Ru-on-Ru(0001) thermal ALD (precursor: Ru(ethylbenzene)(1,3-butadiene), reactant: H₂O), doses: 10 Pa for 2 s then 100 Pa for 10 s, with 5 s purges, PhEt: ethylbenzene by a mean-field microkinetic model on optB88-vdW//rev-vdW-DF2 (worse than guessing on published processes) (remark: this model missed its lab check; the precursor already loosens a ligand as it lands; the model has no sink for the precursor's carbon, so any that stays limits growth; self-limited growth, with solid C favoured) -> net GPC (Ru, 300 °C) 1.4 atoms/nm²
clean (111) surface of rhodium, band of the bend of CH bonded to two C and Ru (mixed with the C-C stretch of CH bonded to two C and Ru; the highest in wavenumber of 6 such; 2 modes per cell) at the reacting site after the step RuCp2 → Ru(C5H5)* + C5H5*, cell area 1.0 nm² by rev-vdW-DF2 (remark: such values missed their lab check in r2SCAN+rVV10; the product may have lower forms) -> intensity-weighted harmonic frequency ΣI_iω_i/ΣI_i 1400 cm^-1
amorphous indium-zinc oxide (5:1 In:Zn), In atom (bonded to 6 O at 2.12 to 2.28 Å), defect-free quenched configuration #5 by HSE06 on r2SCAN geometries (remark: such values missed their lab check, which had only other elements; a learned potential made the glass) -> quadrupole coupling constant C_Q of ¹¹⁵In 179 MHz
shorted capacitor of polar (Pca21) ZrO2 (001) on Ti-ended TiN(111) and under Mo(110), 8 cation planes thick, rock-salt TiN and bcc Mo strained to fit the film, abrupt single-domain model, polarization counted from cubic fluorite, polarized toward the top interface by RPBE on r2SCAN+rVV10 geometries (remark: the same calculation in HSE06 missed its lab check) -> conduction-band offset from the electrode Fermi level (P away from the interface) 0.76 eV, n-type SBH (polarization into the interface) 1.35 eV, p-type Schottky barrier with polarisation pointing away from the interface 3.20 eV, p-type Schottky barrier with polarisation pointing towards the interface 2.61 eV
H-covered In0.5Ga0.5P(001)-2×2, reaction SiH4(g) + H* → SiH3* + H2(g) (exchange with a surface group; the molecule's H atom bonds to the surface group's H atom, and the rest of the molecule stays on the surface) at a surface P atom, one H on each dimer, 1.28 nm² cell by HSE06-D3(BJ)//r2SCAN+rVV10 (remark: not checked against measurements; one random arrangement of the alloy) -> activation barrier from the adsorbed state 1.35 eV, relative energy of the transition state (zero = separated reactants) 0.96 eV, maximum uphill energy along the full pathway through desorption, from any state to any later one 1.35 eV
reaction Al(CH3CH(CH2)CH3)2(acac)* → Al(CH3CH(CH2)CH3)2* + acac* on Al-terminated NiAl(100), acac: acetylacetonate by RPBE//rev-vdW-DF2 (remark: only an estimate, as no saddle converged) -> transition-state energy relative to the adsorbed reactant 0.85 eV, apparent activation energy relative to the gas-phase reactant -0.16 eV
nitrogen dangling bond with two Ga neighbours and one Al neighbour plus an added F atom, near the interface of Si₃N₄ grown on the polar faces of Al₀.₂₅Ga₀.₇₅N, depth 1.1 Å in the Al₀.₂₅Ga₀.₇₅N, N-polar (0001̄) face against Si₃N₄, interface 2 by DFT-HSE06 (remark: one site in one model; the passivant doesn't stay bonded at the defect; the defect moves or rebonds away from this site; this method missed its lab check) -> isotropic N-14 hyperfine coupling constant of the atom with the largest spin density, charge state -1 31.9 MHz
Ti on Mo's site in free-standing monolayer MoS2 (2H) under 2% biaxial compression by DFT-HSE06 -> stable charge state at midgap Fermi level -1 e, most positive stable charge state 0.00 e, q_min (stable charge states) -2 e
4H-SiC, Si_C-Ge_Si associate, hk pair with h on the Si sublattice and k on the C sublattice, net magnetic moment 1 μB when the charge is +1 and 0 μB when it is 0 by HISS (remark: the same atoms are lower as another defect; the carrier changes its orbital on the way; such barriers missed their lab check, and real ones can be far lower) -> Marcus barrier for valence-band hole capture by the 0 charge state 0.00 eV
ZnMgSe₂ (space group P4̄m2), Au_Zn center, ordered alloy by r2SCAN+rVV10 with HSE06 band edges (remark: this method missed its lab check) -> highest stable charge state 1 e, q_min (lowest stable charge state) -1 e
sapphire (Al₂O₃), Ruᵢ center, defect charge -1, electron spin 1/2, point symmetry ~C1 by DFT-HSE06 (remark: this charge is never the stable one) -> summed spin population Σρ(Al) 0.05 electrons, summed spin population Σρ(O) 0.23 electrons, summed spin population Σρ(Ru) 0.72 electrons
gas-phase dissociative ionization e⁻ + Sn(MeCp)2 → Sn(MeCp) + MeCp⁺ + 2 e⁻ by ωB97M-V//ωB97X-D3(BJ) (remark: not checked against measurements; a ground state's spin is unsure) -> 0 K thermochemical threshold energy 10.67 eV
Ni substituting for Ir at the Σ3 (112)[11̄0] symmetric tilt grain boundary in IrAl with the CsCl structure, 0.88 nm² per solute atom by DFT-r2SCAN (remark: not checked against measurements) -> energy change on moving the solute from a substitutional site in bulk IrAl to the most stable segregation site -0.32 eV
amorphous indium-zinc oxide (1:2 In:Zn), O atom (neighbours Zn at 1.89 Å (which has 4 O), Zn at 1.90 Å (4 O), In at 2.19 Å (5 O); 3.12 Å from the defect) at an O vacancy (charge 0; the missing O was bonded to 2 In and 2 Zn; nearest metals Zn at 1.5 Å, Zn at 1.6 Å, In at 2.3 Å, In at 2.6 Å and Zn at 2.9 Å), 1 eV smearing, energy calibration from the experimental ZnO peak position by r2SCAN with half a core hole (remark: such values missed their lab check; a learned potential made the glass) -> O K-edge absorption onset at a cross section of 0.25 Mb 531.00 eV, E_centroid (O K-edge XAS, 528–548 eV) 538.40 eV, 1st peak energy in O K-XANES (of 3 peaks) 533.6 eV, O K-edge XAS peak position (peak 2 of 3) 538.9 eV, energy position of peak 3 of 3 in the O K-edge absorption spectrum 543.1 eV
MoC (space group P6̄m2), Na_Mo center, chemical potentials bounded by the elemental phases or spontaneous vacancy formation, competing compounds not considered by DFT-r2SCAN (remark: not checked against measurements) -> Na impurity formation energy in the Mo-rich limit, referenced to bulk Na 5.75 eV, Na impurity formation energy in the C-rich limit, referenced to bulk Na 5.32 eV
GaAs, Coᵢ center, defect charge +1, spin moment 2 μB, concentration 1·10²⁰ cm⁻³, neglecting scattering by free electrons and holes by r2SCAN + T-matrix and Boltzmann transport (remark: this method missed its lab check on dopants that give free carriers; the defect's scattering is probably a little low; leaves out scattering by the defect's spin or reorientation) -> LTC at 300 K with the defect modelled as massless and altering only the interatomic force constants 35.3 W/mK
distorted form of the adsorbate-free c-TaN(100) surface, N atom (bonded to 2 C and Si) of intact adsorbed SiH(NMe2)3, adsorbed at a surface density of 0.65 × 10¹⁴ per cm² by r2SCAN ΔSCF on r2SCAN+rVV10 geometries (remark: not checked against measurements; the thin slab distorts; the surface is metastable, as it has a lower form; the slab is probably too thin, so it may be 0.4 eV off; the hole is probably overscreened in this small cell) -> N 1s CLS (ref.: N bonded to 2 C and Si in SiH(NMe2)3 gas, WF of adsorbate-free surface added) -1.03 eV, final-state (screening) part of the N 1s shift (relative to N bonded to 2 C and Si in gaseous SiH(NMe2)3, after adding the adsorbate-free surface's work function) -1.61 eV
bixbyite In2O3 (space group Ia-3), Os on In's site, charge +2, spin 3/2, on the In site with 6 O at a mean 2.18 Å, about S6 symmetry, nucleus: In with 6 O at 2.11 to 2.24 Å, 3.86 Å from the atom with the most spin, mean of 6 alike by PBEsol on HSE06 geometries (remark: the isotropic part lacks core polarization) -> indium-115 isotropic HFC constant 12.2 MHz, b(¹¹⁵In) (A∥ = a + 2b) 0.87 MHz
Al₂Au (space group Fm3̄m), vacancy-assisted germanium migration, on the Al sublattice, in a pair with one Al vacancy by DFT-r2SCAN (remark: not checked against measurements) -> Eb(solute–vacancy), with Eb > 0 for attraction 0.26 eV
reaction GeH₂(GeH₃)-GeH₃ + HF₂⁻ (Ge-Ge cleavage, aqueous, Ge cluster model), 4 additional explicit water molecules, 1 M etchant, direct pathway without adduct formation by ωB97M-V/C-PCM//B3LYP-D4 (remark: this method missed its lab check; the vibrations don't confirm a saddle) -> TS2 free energy referenced to the free reactants (H-transfer step, T = 25 °C) 144.0 kJ mol⁻¹
bare RuAl(110), C atom (bonded to 2 H, N and C) of intact adsorbed EtNH2, coverage 1.00 per nm² by RPBE ΔSCF on r2SCAN+rVV10 geometries (remark: not checked against measurements) -> core-level C 1s binding-energy shift (relative to C bonded to 2 H, N and C in gaseous EtNH2, after adding the adsorbate-free surface's work function) -0.63 eV
a Si dangling bond (backed by two Si and one O) near the interface of HfO2 on Si(001), 0.6 Å into the Si from interface 2, the lower (001) face of Si against HfO2, total charge 0, reaction: Si• + H2O → Si-OH + H by r2SCAN+rVV10 (remark: one path at one site in one model; the released atom ends up bonded, not free; the start was held apart, and is no minimum; the path dips below its start; not checked against measurements) -> reaction energy -0.58 eV
CoSi (space group P2₁3), Clᵢ center, in equilibrium with HCl and H₂ at 1 bar each, compound phases excluded by r2SCAN+rVV10 on rescaled r2SCAN geometries (remark: not checked against measurements; the small cell strains the interstitial, raising its energy) -> log10 of the equilibrium concentration of dissolved Cl in atoms per host atom at 100 °C -137.5, log10 of the equilibrium concentration of dissolved Cl in atoms per host atom at 400 °C -78.6, log10 of the equilibrium concentration of dissolved Cl in atoms per host atom at 800 °C -51.3
A-La₂O₃, Oᵢ center, total magnetization (μB): 1 for q = +1, 0 for q = 0 by DFT-HSE06 (remark: one charge is never the lowest (negative U)) -> mass-weighted displacement ΔQ between charge states +1 and 0 3.69 amu^½ Å, largest single-atom relaxation between charge states +1 and 0 0.17 Å
rhombohedral AlLaO₃, Zn_Al center, minimum-energy configuration at every charge state by DFT-HSE06 (remark: rough, as the host's stress is far from linear; the supercell may bias an open shell's anisotropy; not checked against measurements) -> biaxial strain coefficient of the formation energy, (001) plane, tensile strain positive, charge state q = 0 -227 meV/%, dE_f/dε for uniaxial stress ∥ [100] (ε > 0 in tension, q = 0, min. over orientations) -63 meV/%, dE_f/dε for uniaxial stress ∥ [100] (ε > 0 in tension, q = 0, max. over orientations) -30 meV/%
a-In–Ga–Zn–O with cation ratio In:Ga:Zn = 2:3:1, O atom (bonded to 1 In and 2 Ga; 3.02 Å from the defect) at an O vacancy holding two H (charge +2; as one H on metal and a hydroxyl; the missing O was bonded to 2 In and 2 Ga; nearest metals Ga at 1.9 Å, Ga at 2.4 Å, In at 2.5 Å, In at 3.0 Å and In at 3.4 Å) by HSE06 on r2SCAN geometries (remark: such values missed their lab check; a learned potential made the glass) -> ¹⁷O quadrupole coupling C_Q (eQV_zz/h) 4.17 MHz
the gas-phase ligand exchange Ti(CH3CH(CH3)O)4 + SiH2Cl2 → Ti(CH3CH(CH3)O)3Cl + SiH2ClOCH(CH3)2 by r2SCAN-D4//ωB97X-D3(BJ) (remark: not checked against measurements) -> 298 K reaction enthalpy -46.7 kJ mol⁻¹
RuSi (space group Pm3̄m), Cu solute, chemical potentials bounded by the elemental phases or spontaneous vacancy formation, competing compounds not considered by DFT-r2SCAN (remark: this method missed its lab check; this route is in doubt) -> activation energy for Ru-vacancy-mediated diffusion at equilibrium under Ru-rich conditions, referenced to the most stable site 5.88 eV, activation energy for Ru-vacancy-mediated diffusion at equilibrium under Si-rich conditions, referenced to the most stable site 5.07 eV
TiC (space group Fm-3m), Bi on C's site, rich limits set by the pure elements or spontaneous vacancies, ignoring other compounds by DFT-r2SCAN (remark: not checked against measurements) -> Bi impurity formation energy in the Ti-rich limit, referenced to bulk Bi 7.55 eV, Bi impurity formation energy in the C-rich limit, referenced to bulk Bi 8.35 eV
reaction Ti(N(CH3)2)3Cp(g) + 33/8 SiH2Cl2(g) → TiSi(s) + 2 SiHCl3(g) + 3 CH3NCH2(g) + 9/8 SiCl2(g) + 5/2 C2H4(g) + 17/8 H2(g) by ωB97M-V with measured sublimation enthalpies and rev-vdW-DF2's formation energy of the solid (remark: this method missed its lab check) -> enthalpy of reaction at 298 K 4.60 eV
the aqueous equilibrium [MoOF(OH)2(H2O)2] ⇌ [MoOF(OH)3(H2O)]⁻ + H⁺ by ωB97M-V/SMD//B3LYP-D4 with 12 explicit outer waters (remark: this method missed its lab check; the method's mean absolute error on like measurements is 1.6 log units) -> −log Ka at 25 °C 5.6, ΔrG⦵(25 °C) 32.1 kJ mol⁻¹
InGaZnO₄ in a low-density amorphous state at 5.24 g/cm³, O atom (bonded to 2 In and 2 Zn; 3.05 Å from the defect) at an O vacancy with one H 2.8 Å away (charge -1; as H on metal; the missing O was bonded to 2 Ga and 2 Zn; the metals nearest to the vacant site are Ga at 1.5 Å, Ga at 1.6 Å, Zn at 2.5 Å, Zn at 2.8 Å and Ga at 3.6 Å) by DFT-r2SCAN (remark: not checked against measurements; a learned potential made the glass; metals trap two of the electrons, and in HSE06 such forms are almost never as stable as charge +1; without the cell's charged background, about 0.2 eV higher per unit of positive charge; with the core hole its sign may differ) -> initial-state O 1s binding energy relative to the average for oxygen in the defect-free film -0.21 eV, O 1s BE shift (initial state only, same atom, defective minus pristine) -0.06 eV